Simulation summary

[HSE06] Ag2TiF6 (space group P42/mnm, tetragonal), F vacancy (VF), 4f site at (0.25, 0.25, 0): (1+/0) level relative to the valence band maximum = 3.17 eV, (1+/0) level's depth below the conduction band minimum = 1.05 eV, (0/1-) level relative to the valence band maximum = 3.29 eV, (0/1-) level's depth below the conduction band minimum = 0.93 eV
[r²SCAN] monoclinic ZrO2 (space group P21/c, monoclinic), substitutional Mg on the Zr site adjacent to substitutional Ge on the Zr site (MgZr–GeZr) (remark: the host may rearrange around Ge_Zr–Mg_Zr(0)): (0/2-) level relative to the valence band maximum = 0.80 eV